- potassium iron bromide (KFeBr3) [No. 62]: r²SCAN+U+rVV10 average vibrational frequency of the potassium atoms 107 cm^-1, average vibrational frequency of the iron atoms 145 cm^-1, average vibrational frequency of the bromine atoms 104 cm^-1
- barium chromium nitride (Ba5CrN5) [No. 12]: r²SCAN+rVV10 average vibrational frequency of the barium atoms 97 cm^-1, average vibrational frequency of the chromium atoms 414 cm^-1, average vibrational frequency of the nitrogen atoms 401 cm^-1
- zinc indium chromium oxide (ZnIn2CrO6) [No. 1], for T = 600 K: r²SCAN+U lattice thermal conductivity along the a axis within a single 100 nm grain 2.2 W/m·K, phonon thermal conductivity in the b direction inside one 100 nm grain 2.2 W/m·K, κL along c in a single 100 nm grain 2.2 W/m·K
- MgCO3 [P321]: r2SCAN rms atomic displacement of magnesium per Cartesian direction at 0 K 0.052 angstrom, rms atomic displacement of carbon per Cartesian direction at 0 K 0.049 angstrom, rms atomic displacement of oxygen per Cartesian direction at 0 K 0.056 angstrom